Calculations on Ni dopant on the Si sublattice at the C core of the 30° Shockley partial on the basal plane in hexagonal carborundum (P6₃mc) (4H polytype, Burgers vector 1/3⟨1-100⟩, line along ⟨11-20⟩, glide plane (0001), core structure: glide set, with its core atoms paired along the line, one defect per 12.3 Å of line) with DFT (r2SCAN) yield a Ni nearest-neighbour distance at the dislocation core (q = -1) of 1.97 Å, a Löwdin charge on Ni at the dislocation core in charge state -1 of 0.96 e, a Hirshfeld μ(Ni), core site, charge state -1 of 0.68 μB, a separation between the most favourable binding site and the centre of the dislocation core in charge state -1 of 1.5 Å and an excess Voronoi cell volume in the defect-free core at its preferred segregation site (charge state -1) of 11.6 %.